Computed values

[HISS] O interstitial near the amorphous HfO2/amorphous SiO2 interface, 5.0 Å into the amorphous SiO2 from interface 1, bonded to 1 O + 1 Si at charge 0, bonded to 2 Si at charge -2 (remark: one site in one model; a metastable level in HSE06; the same calculation in HSE06 missed its lab check): Et − Ev (0/-1), a-HfO2 = 4.09 eV, Et − Ev (-1/-2), a-HfO2 = 4.21 eV
[HISS] O-vacancy defect near the interface of an amorphous HfO2 film on amorphous Al2O3, 0.9 Å into the amorphous HfO2 from interface 1, at a site bonded to 1 Al + 2 Hf (remark: one site in one model; a metastable level in HSE06; a nearby site is lower; a lower state of another sort isn't counted; the same calculation in HSE06 missed its lab check): Et − Ev (+1/0), a-HfO2 = 3.80 eV